1. Mo(110) whose terrace holds 0.9 F atoms per nm², etch step *MoF2 + *F → MoF3(g) (the Mo is an adatom, and takes F from the terrace), A = 1.12 nm² per surface cell: rev-vdW-DF2//r²SCAN+rVV10 (remark: not checked against measurements; a structure isn't fully relaxed; its electronic state is in doubt) ΔEr for forming the adsorbed products, before they desorb 0.77 eV
2. a-SiO2 (4.1 OH/nm²), reaction [C4H10O3P]* + Ru(dmbd)(CO)3 → [C4H10O3P]Ru(dmbd)(CO)2* + CO (Ru(dmbd)(CO)3 = tricarbonyl(2,3-dimethylbutadiene)ruthenium) at a full inhibitor layer of butylphosphonic acid (bound by BuPO3H2 + OH* → PC4H10O3* + H2O; 3.4 per nm²), slab cell with a surface area of 1.45 nm²: r²SCAN+rVV10 (remark: not checked against measurements; one patch of a glass that a learned potential made; the slab has a lower form) ΔEr for forming the adsorbed products from the non-interacting reactants 0.66 eV, overall energy change of reaction from isolated reactants to isolated products 0.82 eV
3. reaction RuO(dmpd)* → RuO* + dmpd* on Ru(0001), dmpd: 2,4-dimethylpentadienyl: RPBE//rev-vdW-DF2 (remark: this method puts whole depositions too far uphill) ΔE_rxn (species adsorbed separately) -0.27 eV